Computed values

Formula  Symmetry  System  Method  Result
ordered W0.5Mo0.5N  Pmm2  under uniaxial strain of -0.75% in the [010] direction  r²SCAN+rVV10  volume 10 Å^3/atom
O3-NaCoO2  R-3m  under uniaxial strain of +1% in the [1-100] direction  HSE06 hybrid DFT  calculated band-gap energy 4.0 eV
ordered Sn0.125Si0.875  Pmm2  -  MACE-MPA-0 (machine-learned potential)  E_f 0.1 eV per atom
Ta4WTiC6  C2/m  +1.2% (100) biaxial strain  PET-MAD-S 1.6 (machine-learned potential)  strain energy E_s 3.898 meV/atom; average in-plane stress (tensile positive) 4.810 GPa
CuAu-ordered Ga2PAs  P-4m2  -  DFT (PBE)  K_0 69 GPa
NbTi2VSi4  Pmm2  -  DFT (PBEsol)  E_f -0.5 eV per atom
CaMgMnO4  Fmm2  -  DFT (PBEsol)  E_f -2.3 eV per atom
In4PBi3  Amm2  -0.5% uniaxial strain along [010]  DFT-LDA  density of states within about 0.2 eV of the Fermi energy 0.433 states/eV per atom; strain energy E_s 0.015 meV/atom; uniaxial normal stress (compression negative) -0.078 GPa